Computed values

amorphous TiO2 film surface with an areal OH density of 4.1/nm², TiCl4 adsorbed on a full inhibitor layer of butanethiol (bound by BuSH + OH* → C4H9S* + H2O; 2.7 per nm²), surface cell area 1.46 nm², p = 10 Pa
functional: transition-state theory on r²SCAN+rVV10
remark: not checked against measurements; one patch of a glass that a learned potential made; with estimated vibrations
log10 of the equilibrium fractional coverage by the intact molecule, ignoring reactions (250 °C): 0.0

gas-phase dissociation of the loosely bound SiCl3(NH3)⁻ complex into SiCl3⁻ and NH3
functional: ωB97M-V//ωB97X-D3(BJ)
remark: not checked against measurements
dissociation energy at 0 K: 0.26 eV

Ga2O3 (amorphous), Ga atom (bonded to 4 O; 3.76 Å from the defect) at interstitial H (charge -1; as a hydroxyl; nearest metals Ga at 2.4 Å, Ga at 2.7 Å, Ga at 2.8 Å, Ga at 2.9 Å and Ga at 3.1 Å)
functional: DFT-r2SCAN
remark: not checked against measurements; a learned potential made the glass; metals trap two of the electrons, and in HSE06 such forms are almost never as stable as charge +1; without the cell's charged background, about 0.2 eV higher per unit of positive charge; with the core hole its sign may differ
initial-state Ga 1s binding-energy shift (relative to its element's mean in the defect-free film): 0.17 eV
initial-state Ga 1s binding-energy shift (relative to the same atom without the defect): 0.07 eV

α-cristobalite SiO2(101) surface with 4.9 single silanol groups per nm², surface Si atom (bonded to 3 O, and to O of the adsorbate; 1.9 Å below the adsorbate-free surface's top heavy atom) beside reacted COF2 (turned into CHF2O2 (with OH from the slab, on Si)), adsorbed at an areal density of 0.61/nm²
functional: HSE06 ΔSCF on r²SCAN+rVV10 geometries
remark: its lab check passed, but had no case like this; other products may be lower
core-level Si 2p3/2 binding energy (from the vacuum level of the adsorbate-free surface, calibrated to one measured line): 108.94 eV
core-level Si 2p3/2 binding-energy shift (relative to the substrate's own line): 0.25 eV

Ir20Al80 in the amorphous state, quenched from the liquid, stationary atoms
functional: r²SCAN + Kubo-Greenwood on PBEsol geometries
remark: this method missed its lab check on glasses; a learned potential made the glass
residual resistivity: 176 μΩ cm

CH3CHCH* dissociation to CH2CHCH* + H* over the hexagonal MoSi2(10-11) surface with Si termination
functional: harmonic transition-state theory on rev-vdW-DF2
remark: this method missed its lab check on barriers
log10 of the forward rate constant in s⁻¹ (200 °C): 1.4
log10 of the forward rate constant in s⁻¹ (300 °C): 3.4
log10 of the forward rate constant in s⁻¹ (400 °C): 4.8
log10 of the backward rate constant in s⁻¹ (300 °C, per site at unit coverages): 3.1

dissociation of adsorbed CHCHCHC into adsorbed CHCHC and CH on the Si-terminated Mo3Si(110) surface
functional: harmonic transition-state theory on optB88-vdW//rev-vdW-DF2
remark: the same calculation in rev-vdW-DF2 missed its lab check on barriers
log10 of the forward rate constant in s⁻¹ (200 °C): -1.7
log10 of the forward rate constant in s⁻¹ (300 °C): 0.9
log10 of the forward rate constant in s⁻¹ (400 °C): 2.7
log10 of the backward rate constant in s⁻¹ (300 °C, per site at unit coverages): 1.5

L21 Cu2ScAl, r2SCAN-optimized geometry
functional: DFT-PBEsol
ballistic conductance per area (across the (001) plane): 0.583 ×10¹⁵ S/m²
ballistic conductance per area (across the (110) plane): 0.607 ×10¹⁵ S/m²
ballistic conductance per area (across the (111) plane): 0.649 ×10¹⁵ S/m²